Simulation summary

Task: estimate the PET-OMat-S (machine-learned potential) result for the neutral point defect Al_Co in LaCoAl4 (space group Pmma) (24-atom cell, chemical potentials of the pure elements).
Answer: formation energy 2.32 eV